[PBEsol ΔSCF on r2SCAN+rVV10 geometries] F-terminated monoclinic HfO₂(001) (7.6 bridging F/nm²), O atom (bonded to C, and to Hf of the surface) of intact adsorbed HCOOH, surface coverage 0.95 nm⁻² (remark: not checked against measurements; one of several forms of this termination; the surface is metastable, as it has a lower form): core-level O 1s binding-energy shift (relative to O bonded to C in gaseous HCOOH) = -0.28 eV
[HSE06] alpha-Al2O3 (R-3c), Se on O's site, charge +1, spin 1/2, about C2 symmetry, nucleus: O with 4 Al at 1.87 to 2.01 Å, 2.68 Å from the atom with the most spin, mean of 2 alike (remark: this charge is never the stable one): principal ¹⁷O hyperfine value (smallest in size) = -3.91 MHz, principal ¹⁷O hyperfine value (middle in size) = -3.99 MHz, principal ¹⁷O hyperfine value (largest in size) = -26.2 MHz, core-polarization part of the isotropic ¹⁷O hyperfine coupling = 5.91 MHz
[HSE06 ΔSCF on r2SCAN+rVV10 geometries] α-cristobalite SiO2(101) with 4.9 single silanols per nm², C atom (in C10H10O3Sc; bonded to H, 2 C and Sc; C-C 1.47 to 1.52 Å, C-Sc 2.31 Å) of the adsorbed product of the step O-Sc(C5H5)2* + O3 → O-Sc(C5H5)(C5H5O3)* (earlier: ScCp3 binds at O-H and loses Cp as CpH), coverage 0.61 per nm² (remark: its lab check passed, but had no case like this; the product may have lower forms): core-level C 1s binding energy (from the vacuum level of the adsorbate-free surface, calibrated to one measured line) = 288.99 eV
[optB88-vdW//rev-vdW-DF2] the reaction CH3OH* → CH3O* + H* on Ru(0001) precovered with 5.9 O per nm², 1.02 nm² cell (remark: the same calculation in rev-vdW-DF2 missed its lab check on clean surfaces' barriers): activation barrier from the adsorbed reactant = 1.08 eV, reverse activation barrier from the separately adsorbed products = 0.84 eV, energy of the transition state less that on the clean surface, both relative to the gas = 0.00 eV
[r²SCAN] 4H-SiC, P at the C position paired with the C self-interstitial, h configuration on the C sublattice, M(q = 0) = 1 μ_B, M(q = -1) = 0 μ_B (remark: such energies were too low in their lab check): vertical emission energy if radiative (electron capture at charge 0) = 0.34 eV, vertical photoionization energy (electron release from charge -1) = 1.08 eV, vertical emission energy if radiative (hole capture at charge -1) = 1.53 eV, vertical photoionization energy (hole release from charge 0) = 2.26 eV
[RPBE//rev-vdW-DF2] loss of one H atom from adsorbed CH₂CHNCH₂ to the surface, forming CH₂CHNCH* and H*, on Al-terminated NiAl(100): activation barrier from the adsorbed reactant = 1.13 eV, energy of the transition state relative to the gas-phase reactant = -1.27 eV
[r2SCAN with a full core hole] amorphous Ga-Zn-O with Ga:Zn = 5:1, O atom (of a hydroxyl; neighbours Ga at 1.85 Å (which has 4 O), Zn at 2.12 Å (4 O); H at 0.982 Å; 0.98 Å from the defect) at interstitial H (charge +1; as a hydroxyl; nearest metals Ga at 2.3 Å, Zn at 2.4 Å, Zn at 2.8 Å, Ga at 3.0 Å and Ga at 3.3 Å), 1 eV broadening, energies calibrated against the measured ZnO peak (remark: not checked against measurements; a learned potential made the glass): peak cross-section of the O K-edge absorption (1st of 2 peaks) = 1.32 Mb, peak cross-section of the O K-edge absorption (2nd of 2 peaks) = 0.86 Mb
[BEEF-vdW on rev-vdW-DF2 geometries] unfunctionalized AlN(101̄0), ordered monolayer of the phosphonic acid C6H6F9O3P (R-PO(OH)2 → RPO3H* + H*, R = 1H,1H,2H,2H-perfluorohexyl, H* on a surface anion) (remark: not checked against measurements; a small difference, which magnifies errors; at one density or more, protons moved, so the layer isn't quite the equation's product): reaction energy per added molecule (on going from 2.16 to 2.59 per nm², negative if favourable) = -5.8 eV, reaction energy per added molecule (on going from 2.59 to 3.24 per nm², negative if favourable) = -7.8 eV
[optB88-vdW//rev-vdW-DF2] SiH₂Cl₂* dissociating to SiH₂Cl* + Cl* on Co/Si-terminated CoSi(100) at 0.6 iPr-dad/nm², 1.56 nm² cell, iPr-dad: 1,4-diisopropyl-1,4-diazabutadiene (remark: the same calculation in rev-vdW-DF2 missed its lab check on clean surfaces' barriers; an adsorbed state may be short-lived; the barrier may be far too high, as the path may not begin at the reactant's lowest pose): activation barrier from the adsorbed reactant = 0.48 eV
[LAK on r2SCAN geometries] amorphous InGaZnO_x (In/Ga/Zn molar ratio 1/1/4), O atom (bonded to 2 In and 2 Zn at 1.92 to 2.21 Å), defect-free, melt-quenched sample 6 (remark: such values missed their lab check; a learned potential made the glass): quadrupole coupling C_Q of ¹⁷O = 1.93 MHz
[RPBE//r2SCAN+rVV10] initially clean rutile GeO₂(110) with 1.9 adsorbed HBr molecules per nm², reaction HBr(g) → HBr(surface, split or whole), 1.07 nm² supercell (remark: not checked against measurements; sensitive to the slab's thickness): mean reaction energy (from zero up to this coverage) = -0.96 eV, mean reaction energy (from 0.9 per nm² up to this coverage) = -0.94 eV
[rev-vdW-DF2] (CH₃)₂NNH₂* to N(CH₃)₂* + NH₂* conversion on an acac-precovered Mo(110) surface (2.3 acac per nm²), 1.75 nm² cell, acac: acetylacetonate (remark: this method missed its lab check on clean surfaces' barriers; the layer has a lower arrangement that the search missed; the clean surface's cell may differ in width): energy of the transition state less that on the clean surface, both relative to the gas = 0.69 eV
[harmonic transition-state theory on rev-vdW-DF2] decomposition of surface-bound IrF₅ to surface-bound IrF₄ and fluorine adatom on Ir(100) (remark: this method missed its lab check on barriers): log10 of the forward rate constant in s⁻¹ (200 °C) = 8.5, log10 of the forward rate constant in s⁻¹ (300 °C) = 9.3, log10 of the forward rate constant in s⁻¹ (400 °C) = 9.9, log10 of the backward rate constant in s⁻¹ (300 °C, per site at unit coverages) = 5.5
[r²SCAN] amorphous In-Ga-O with In:Ga = 1:2, Ga atom (bonded to 5 O; 2.69 Å from the defect) at interstitial H (charge +1; as a hydroxyl; nearest metals Ga at 2.5 Å, Ga at 2.7 Å, Ga at 2.7 Å, In at 2.7 Å and Ga at 3.3 Å) (remark: not checked against measurements; a learned potential made the glass; without the cell's charged background, about 0.2 eV higher per unit of positive charge; with the core hole its sign may differ): initial-state Ga 1s binding-energy shift (relative to its element's mean in the defect-free film) = -0.05 eV, initial-state Ga 1s binding-energy shift (relative to the same atom without the defect) = 0.18 eV
[r²SCAN] HfZrO4 (Pc), C on O's site next to C on O's site, polar orthorhombic phase, Hf and Zr in alternate (001) planes, charge +4, at a 4-fold site of O, C1 symmetry, local vibrational mode: the highest of 4, shared by the defect's C and C (remark: the structure may be metastable in r2SCAN): share of the mode's kinetic energy (on the other of the defect's two C) = 0.58, share of the mode's kinetic energy (on one of the defect's two C) = 0.41
[r2SCAN+rVV10 on r2SCAN geometries] Sc (P6₃/mmc, No. 194), cleavage on the (10-10) plane, interlayer spacing 1.92 Å at the cleavage plane (remark: not checked against measurements): relaxed work of separation (both faces together, in the 1×1 cell) = 2.82 J/m², rigid work of separation (both faces together, unrelaxed) = 2.93 J/m², peak traction (in rigid separation, estimated at r2SCAN's peak opening) = 12.6 GPa